DFT results

According to r²SCAN, Mn4PbAs2 in R-3m, rhombohedral has a theoretical band-gap energy of 0.0 eV. In the lab, Gd3Ga5O12 (garnet, Ia-3d) shows a band gap of 5.7 eV (298 K). At the r²SCAN level, gadolinium gallium garnet in P-3m1, trigonal shows a theoretical band-gap energy of 2.2 eV.